Simulation summary

As4Ba6BiSb (P31m) / revTPSS (remark: doubtful: it includes the strain energy of another functional's geometry) / enthalpy of mixing ΔH_mix from the P-62m end members Ba3As2Bi and Ba3As2Sb 0.726 meV per atom